Crystal  Symmetry  Functional  Result
tetragonal Ca5Zn4Al  P4/mmm  r2SCAN  average Bader charge of Ca 1.29 e; average Bader charge of Zn -1.28 e; average Bader charge of Al -1.32 e
orthorhombic SmNiSi2  Cmcm  r2SCAN  average Bader charge of Sm 1.52 e; average Bader charge of Ni -0.89 e; average Bader charge of Si -0.31 e
tetragonal Pt6SnSb  P4/mmm  r2SCAN  average Bader charge of Pt -0.38 e; average Bader charge of Sn 1.24 e; average Bader charge of Sb 1.03 e
monoclinic La7CoAu2  C2/c  r2SCAN  average Bader charge of La 0.75 e; average Bader charge of Co -1.59 e; average Bader charge of Au -1.84 e
tetragonal TiNiPdZn  I-4m2  r2SCAN  average Bader charge of Ti 1.44 e; average Bader charge of Ni -0.50 e; average Bader charge of Pd -0.96 e; average Bader charge of Zn 0.02 e
orthorhombic CaGdGa3O7  Cmm2  r2SCAN  average Bader charge of Ca 1.66 e; average Bader charge of Gd 2.24 e; average Bader charge of Ga 1.88 e; average Bader charge of O -1.36 e
monoclinic RbK2GeSe3  C2/m  r²SCAN+rVV10  average Bader charge of Rb 0.78 e; average Bader charge of K 0.81 e; average Bader charge of Ge 0.78 e; average Bader charge of Se -1.06 e
SrPb2CrCl8  P2/m  r²SCAN+U+rVV10  average Bader charge of Sr 1.64 e; average Bader charge of Pb 1.34 e; average Bader charge of Cr 1.42 e; average Bader charge of Cl -0.72 e
trigonal CaCoNpO6  P-31c  r²SCAN+U  average Bader charge of Ca 1.66 e; average Bader charge of Co 1.51 e; average Bader charge of Np 2.92 e; average Bader charge of O -1.02 e
hexagonal Ti5Sn3P  P6_3/mcm  r2SCAN  average Bader charge of Ti 1.15 e; average Bader charge of Sn -1.41 e; average Bader charge of P -1.52 e
Y3Pd12Ag  P4/mmm  r2SCAN  average Bader charge of Y 1.74 e; average Bader charge of Pd -0.45 e; average Bader charge of Ag 0.16 e
orthorhombic MgPtIn4  Cmcm  r2SCAN  average Bader charge of Mg 1.53 e; average Bader charge of Pt -1.83 e; average Bader charge of In 0.08 e
cubic MgTiNiPt  F-43m  r2SCAN  average Bader charge of Mg 1.60 e; average Bader charge of Ti 1.50 e; average Bader charge of Ni -0.80 e; average Bader charge of Pt -2.30 e
orthorhombic K2TiP2  Ibam  r²SCAN+rVV10  average Bader charge of K 0.78 e; average Bader charge of Ti 1.56 e; average Bader charge of P -1.56 e
BaSnBi  Immm  r²SCAN+rVV10  average Bader charge of Ba 1.28 e; average Bader charge of Sn -0.59 e; average Bader charge of Bi -0.69 e
ZrTi3Rh2  P4mm  r2SCAN  average Bader charge of Zr 0.60 e; average Bader charge of Ti 0.91 e; average Bader charge of Rh -1.61 e
triclinic C16H18O6  P-1  r²SCAN+rVV10  average Bader charge of C 0.31 e; average Bader charge of H 0.12 e; average Bader charge of O -1.20 e
monoclinic RbNaAgAs  P2_1/m  r²SCAN+rVV10  average Bader charge of Rb 0.71 e; average Bader charge of Na 0.81 e; average Bader charge of Ag -0.22 e; average Bader charge of As -1.31 e
orthorhombic RbBeRhSe3  Cmcm  r2SCAN  average Bader charge of Rb 0.82 e; average Bader charge of Be 1.64 e; average Bader charge of Rh 0.40 e; average Bader charge of Se -0.95 e
tetragonal Y2Ir3AlSi4  P-4m2  r2SCAN  average Bader charge of Y 1.78 e; average Bader charge of Ir -2.40 e; average Bader charge of Al 1.90 e; average Bader charge of Si 0.43 e
Ba6Au2As  Pnnm  r2SCAN  average Bader charge of Ba 0.93 e; average Bader charge of Au -1.82 e; average Bader charge of As -1.97 e
cubic La12Co6Ga  Im-3  r2SCAN  average Bader charge of La 0.85 e; average Bader charge of Co -1.31 e; average Bader charge of Ga -1.74 e
orthorhombic LuBi3O4Cl4  Amm2  r²SCAN+rVV10  average Bader charge of Lu 2.21 e; average Bader charge of Bi 1.94 e; average Bader charge of O -1.28 e; average Bader charge of Cl -0.73 e
cubic HfTiFeIr  F-43m  r2SCAN  average Bader charge of Hf 1.56 e; average Bader charge of Ti 1.43 e; average Bader charge of Fe -0.63 e; average Bader charge of Ir -2.36 e
monoclinic Na5ReO6  C2/m  r2SCAN  average Bader charge of Na 0.87 e; average Bader charge of Re 3.09 e; average Bader charge of O -1.24 e
CaLaNiFeO6  Pc  r²SCAN+U  average Bader charge of Ca 1.62 e; average Bader charge of La 2.18 e; average Bader charge of Ni 1.42 e; average Bader charge of Fe 1.97 e; average Bader charge of O -1.20 e
monoclinic NaNb3Te4O16  P2_1/m  r2SCAN  average Bader charge of Na 0.90 e; average Bader charge of Nb 2.93 e; average Bader charge of Te 2.45 e; average Bader charge of O -1.22 e
Mo3Te4  R-3  r2SCAN  average Bader charge of Mo 0.58 e; average Bader charge of Te -0.44 e
orthorhombic AgScPaS4  Imma  r2SCAN  average Bader charge of Ag 0.50 e; average Bader charge of Sc 1.87 e; average Bader charge of Pa 2.25 e; average Bader charge of S -1.16 e
In3Te4  P-43m  r²SCAN+rVV10  average Bader charge of In 0.73 e; average Bader charge of Te -0.55 e
orthorhombic MgIr3  Imm2  r2SCAN  average Bader charge of Mg 1.63 e; average Bader charge of Ir -0.54 e
trigonal Ba3SrMo2O9  P-3m1  r²SCAN+U  average Bader charge of Ba 1.59 e; average Bader charge of Sr 1.58 e; average Bader charge of Mo 2.61 e; average Bader charge of O -1.29 e